First-principles data

crystal & space group & system & functional & remark & result \\
\hline
FeB & - & film, in (001) orientation,, approx. thickness 8 Å, Co instead of the outermost Fe & PBEsol & - & average DOS within approximately ±0.2 eV of the Fermi level 0.710 states/eV per atom; degree of spin polarisation around E_F -51.26 %; highest spin magnetic moment among all atomic sites 1.744 Bohr magnetons \\
MoRuGe2 & P21 & - & PBE & - & average DOS within approximately ±0.2 eV of the Fermi level 0.646 states/eV per atom \\
AgAu & - & film, in (11-20) orientation,, approx. thickness 7 Å, Pt instead of the outermost Ag & PBEsol & doubtful & average DOS within approximately ±0.2 eV of the Fermi level 0.367 states/eV per atom \\
ordered Hf0.5Zr0.5Al3 & I4mm & (100) face, d_slab = 9.9 Å & PBE & - & average DOS within approximately ±0.2 eV of the Fermi level 0.419 states/eV per atom \\
MgPb & Pmma & - & PBE+D3(BJ) & doubtful & average DOS within approximately ±0.2 eV of the Fermi level 0.378 states/eV per atom \\
BiPd & P63/mmc & - & PBEsol & - & average DOS within approximately ±0.2 eV of the Fermi level 0.478 states/eV per atom; average Fermi velocity 8.554 10⁵ m/s \\
AuPtBa2As2 & P-6m2 & - & PBEsol & doubtful & average DOS within approximately ±0.2 eV of the Fermi level 0.354 states/eV per atom \\
Al3NiPt & P3m1 & - & PBEsol & - & average DOS within approximately ±0.2 eV of the Fermi level 0.216 states/eV per atom \\
AuCu3-type In3Y & - & (111) face, d_slab = 10.7 Å & PBE & doubtful & average DOS within approximately ±0.2 eV of the Fermi level 0.525 states/eV per atom \\
NiPdGeSi & - & film, in (010) orientation,, thickness ≈ 12 Å, indices referred to the ordered cell, Sn substituted for the outermost Ge & PBE & - & average DOS within approximately ±0.2 eV of the Fermi level 0.493 states/eV per atom \\
VTiSi4 & Amm2 & (010) face, d_slab = 8.7 Å & r²SCAN & - & average DOS within approximately ±0.2 eV of the Fermi level 0.525 states/eV per atom \\
W2NbS3Se3 & Cm & two-dimensional structure, 1 monolayer & PBE+D3(BJ) & - & average DOS within approximately ±0.2 eV of the Fermi level 0.420 states/eV per atom \\
ordered Hf0.5Ti0.5Si & P21/m & (010) face, d_slab = 3.7 Å & PBE & - & average DOS within approximately ±0.2 eV of the Fermi level 0.729 states/eV per atom \\
Cu3SbSe4 & I-42m & (100) face, d_slab = 11.3 Å & r²SCAN & doubtful: the cell's symmetry or starting geometry may have kept it from a lower structure & average DOS within approximately ±0.2 eV of the Fermi level 0.519 states/eV per atom \\
ordered W0.5Mo0.5N & P3m1 & (11-20) face, d_slab = 8.8 Å & PBEsol & - & average DOS within approximately ±0.2 eV of the Fermi level 0.564 states/eV per atom \\
W2RuZr3Si3 & - & film, in (010) orientation,, t_film ≈ 12 Å, surface ∥ parent {10-10}_hex, Pt replacing the outermost Si & r²SCAN & - & average DOS within approximately ±0.2 eV of the Fermi level 0.644 states/eV per atom \\
NiCoSi4 & R-3m & - & r²SCAN & - & average DOS within approximately ±0.2 eV of the Fermi level 0.166 states/eV per atom \\
TiHfN & Pmn21 & (100) face, d_slab = 7.9 Å & PBE+rVV10L & - & average DOS within approximately ±0.2 eV of the Fermi level 0.855 states/eV per atom \\
CrMo3N4 & P-3m1 & (10-10) face, d_slab = 4.9 Å & PBEsol & doubtful & average DOS within approximately ±0.2 eV of the Fermi level 0.568 states/eV per atom \\
GaIn2S4 & P3m1 & - & PBE+D3(BJ) & - & average DOS within approximately ±0.2 eV of the Fermi level 0.425 states/eV per atom \\
SnNi3 & Pmmn & - & PBEsol & doubtful & average DOS within approximately ±0.2 eV of the Fermi level 0.632 states/eV per atom \\
Pt3Ir & P4/mmm & (110) face, d_slab = 7.9 Å & PBE & - & average DOS within approximately ±0.2 eV of the Fermi level 1.617 states/eV per atom \\
anti-CdI2-type Ag2F & - & (11-20) face, d_slab = 7.6 Å & PBE & - & average DOS within approximately ±0.2 eV of the Fermi level 0.127 states/eV per atom \\
RuWO4 & - & film, in (100) orientation,, ~10 Å slab cut parallel to {110} of the tetragonal parent structure, with Se occupying the outermost O sites & LDA & - & average DOS within approximately ±0.2 eV of the Fermi level 0.566 states/eV per atom; degree of spin polarisation around E_F -13.72 %; highest spin magnetic moment among all atomic sites 0.431 Bohr magnetons \\